Calculated properties

1. CaPd6Cu6 (space group C2/m, #12): DFT-PBEsol density of states within about 0.4 eV of the Fermi energy 0.401 states/eV per atom
2. ScNbB3 (space group Cmcm): r2SCAN+SOC density of states within about 0.4 eV of the Fermi energy 0.277 states/eV per atom
3. CaMo6S8 (space group R-3, #148), I_S defect (next to 1 Ca and 3 Mo), 12.5% I doping: rev-vdW-DF2 density of states within about 0.4 eV of the Fermi energy 0.417 states/eV per atom
4. rutile-type ruthenia, Co_Ru defect, 25% Co doping: DFT-PBEsol density of states within about 0.4 eV of the Fermi energy 0.596 states/eV per atom
5. BaZnGa2Al (space group I-4m2), neutral Ba vacancy, 25-atom cell: DFT-HSE06 density of states within about 0.4 eV of the Fermi energy 0.326 states/eV per atom
6. ordered SnSSe0.75Te0.25 (space group Pm, #6), Va_S^{0} defect (site 3 of 4), 24-atom supercell: HSEsol density of states within about 0.4 eV of the Fermi energy 0.067 states/eV per atom
7. tantalum diboride (TaB2) (space group P-3m1, #164): optB88-vdW density of states within about 0.4 eV of the Fermi energy 0.335 states/eV per atom
8. Zr3NbAl12 (space group P4mm, #99): r2SCAN+D3(BJ)-ATM density of states within about 0.4 eV of the Fermi energy 0.285 states/eV per atom
9. Ru2CuZn9 (space group P4/mmm, #123), Va_Ru^{0} defect, 48-atom supercell: r2SCAN+SOC density of states within about 0.4 eV of the Fermi energy 0.381 states/eV per atom
10. Ti3Ru2Au (space group P4/mmm, #123), Va_Au^{0} defect, 24-atom supercell: DFT-r2SCAN density of states within about 0.4 eV of the Fermi energy 0.700 states/eV per atom
11. tricopper germanide (Cu3Ge) (space group P63/mmc, #194), Ag_Cu defect, sublattice concentration 1/18: AM05 density of states within about 0.4 eV of the Fermi energy 0.266 states/eV per atom
12. LaYCu2 (space group Fm-3m, #225), Ni_Cu defect, sublattice concentration 1/16: r2SCAN+rVV10+SOC density of states within about 0.4 eV of the Fermi energy 0.744 states/eV per atom
13. Ti4InC2P (space group P-6m2, #187): HISS density of states within about 0.4 eV of the Fermi energy 0.334 states/eV per atom
14. LaAuZnAs2 (space group P3m1, #156), As_Zn^{0} defect, 45-atom supercell: DFT-HSE06 density of states within about 0.4 eV of the Fermi energy 0.134 states/eV per atom
15. Y2PtSi3 (space group Fmmm): DFT-PBEsol density of states within about 0.4 eV of the Fermi energy 0.356 states/eV per atom
16. IrCoCuSi (space group F-43m, #216), Au_Cu defect, sublattice concentration 1/8: DFT-r2SCAN density of states within about 0.4 eV of the Fermi energy 0.593 states/eV per atom